First-principles data

- GaAs(110) (clean surface), Si atom (bonded to N and 3 C) of intact adsorbed SiMe3(NMe2), adsorbed at an areal density of 0.74/nm²: HSE06 ΔSCF on r²SCAN+rVV10 geometries (remark: its lab check passed, but had no case like this) BE(Si 2p3/2) relative to E$_{vac}$ of the surface prior to adsorption (single-line experimental calibration) 106.27 eV
- OH-terminated Si(111) (one OH per surface Si atom), surface Si atom (bonded to 4 Si; 2.4 Å below the surface's top heavy atom; one of 9 alike): PBEsol ΔSCF on r²SCAN+rVV10 geometries (remark: an idealized termination) Si 2p3/2 CEBE (vs. vacuum, calibrated to one measured line) 103.49 eV, Si 2p3/2 chemical shift referenced to the substrate's own Si 2p3/2 line -0.26 eV
- amorphous SiO$_2$ with 4.1 Si-CH$_3$ groups/nm², surface Si atom (bonded to 3 O, and to O of the adsorbate; 2.1 Å below the adsorbate-free surface's top heavy atom) beside reacted CO2 (turned into C2H3O2 (with CH3 from the slab, on Si)), adsorbed at an areal density of 0.69/nm²: HSE06 ΔSCF on r²SCAN+rVV10 geometries (remark: its lab check passed, but had no case like this; one small patch, and a learned potential made the glass; other products may be lower) BE(Si 2p3/2) relative to E$_{vac}$ of the surface prior to adsorption (single-line experimental calibration) 107.94 eV, Si 2p3/2 chemical shift referenced to the substrate's own Si 2p3/2 line -0.16 eV
- clean (010) face of orthorhombic NiSi (Pnma, shortest axis b), surface Si atom (bonded to 4 Ni and Si, and to Cl of the adsorbate; 0.1 Å above the adsorbate-free surface's top heavy atom) beside reacted SiHCl3 (split into Cl2HSi (on Ni and Si) and Cl (on Si)), adsorbed at an areal density of 0.89/nm²: RPBE ΔSCF on r²SCAN+rVV10 geometries (remark: its lab check passed, but had no case like this; the thin slab distorts; the surface is metastable, as it has a lower form; other products may be lower) Si 2p3/2 XPS peak position on a Fermi-referenced binding-energy scale calibrated with one measured line 99.93 eV, Si 2p3/2 chemical shift referenced to the substrate's own Si 2p3/2 line 0.25 eV
- amorphous Si$_3$N$_4$ slab terminated by NH$_2$ (4.3 nm⁻²) and NH (4.3 nm⁻²), surface Si atom (bonded to 3 N, and to N of the adsorbate; 1.4 Å below the adsorbate-free surface's top heavy atom) beside intact adsorbed Sn(NMe2)4, adsorbed at an areal density of 0.86/nm²: PBEsol ΔSCF on r²SCAN+rVV10 geometries (remark: its lab check passed, but had no case like this; one small patch, and a learned potential made the glass; the surface is metastable, as it has a lower form; partly dissociated, with a bond stretched by over 18%; a bond of the surface opens) BE(Si 2p3/2) relative to E$_{vac}$ of the surface prior to adsorption (single-line experimental calibration) 105.92 eV, Si 2p3/2 chemical shift referenced to the substrate's own Si 2p3/2 line 0.82 eV
- hydroxylated ($\bar{1}$11) surface of monoclinic HfO$_2$ with 2.3 terminal and 2.3 bridging OH groups per nm², Si atom (in Cl3Si; bonded to 3 Cl, and to 2 O of the surface) of reacted SiCl4 (split into Cl3Si (on Hf and O) and Cl (on Hf)), adsorbed at an areal density of 0.76/nm²: HSE06 ΔSCF on r²SCAN+rVV10 geometries (remark: its lab check passed, but had no case like this; other products may be lower) BE(Si 2p3/2) relative to E$_{vac}$ of the surface prior to adsorption (single-line experimental calibration) 108.64 eV
- clean monoclinic ZrO$_2$($\bar{1}$11) surface, Si atom (in Cl3Si; bonded to 3 Cl, and to O of the surface) of reacted SiCl4 (split into Cl3Si (on O and Zr) and Cl (on Zr)), adsorbed at an areal density of 0.75/nm²: PBEsol ΔSCF on r²SCAN+rVV10 geometries (remark: its lab check passed, but had no case like this; other products may be lower) BE(Si 2p3/2) relative to E$_{vac}$ of the surface prior to adsorption (single-line experimental calibration) 108.55 eV
- pristine CoSi$_2$(111) terminated by a complete Si–Co–Si triple layer, surface Si atom (bonded to 4 Co and 2 Si, and to C of the adsorbate; 1.0 Å below the adsorbate-free surface's top heavy atom) beside reacted CF (split into C (on Si) and F (on Si)), adsorbed at an areal density of 0.91/nm²: RPBE ΔSCF on r²SCAN+rVV10 geometries (remark: its lab check passed, but had no case like this; other products may be lower) Si 2p3/2 XPS peak position on a Fermi-referenced binding-energy scale calibrated with one measured line 99.77 eV, Si 2p3/2 chemical shift referenced to the substrate's own Si 2p3/2 line 0.27 eV
- bare Ru(0001), Si atom (in C8H20N2Si; bonded to 2 N, and to 2 Ru of the surface) of reacted SiH2(NHtBu)2 (split into C8H21N2Si (on Ru) and H (on Ru)), coverage 0.63 per nm²: r²SCAN ΔSCF on r²SCAN+rVV10 geometries (remark: its lab check passed, but had no case like this; other products may be lower) Si 2p3/2 XPS peak position on a Fermi-referenced binding-energy scale calibrated with one measured line 100.18 eV
- Si0.5Ge0.5(100)-(2×1), with one H on each dimer atom, surface Si atom (bonded to H, Si and Ge, and to Si of the adsorbate; 0.1 Å above the adsorbate-free surface's top heavy atom) beside reacted SiCl2 (inserted into a surface Ge-Si bond), coverage 0.82 per nm²: PBEsol ΔSCF on r²SCAN+rVV10 geometries (remark: its lab check passed, but had no case like this; one random arrangement of the alloy; other products may be lower) BE(Si 2p3/2) relative to E$_{vac}$ of the surface prior to adsorption (single-line experimental calibration) 104.21 eV, Si 2p3/2 chemical shift referenced to the substrate's own Si 2p3/2 line 0.13 eV
- clean C54-TiSi$_2$(001), surface Si atom (bonded to 3 Si and 4 Ti, and to O of the adsorbate; level with the adsorbate-free surface's top heavy atom) beside intact adsorbed EtCOOH, adsorbed at an areal density of 0.64/nm²: PBEsol ΔSCF on r²SCAN+rVV10 geometries (remark: its lab check passed, but had no case like this; the thin slab distorts; the surface is metastable, as it has a lower form; a bond of the surface opens) Si 2p3/2 XPS peak position on a Fermi-referenced binding-energy scale calibrated with one measured line 99.93 eV, Si 2p3/2 chemical shift referenced to the substrate's own Si 2p3/2 line 0.77 eV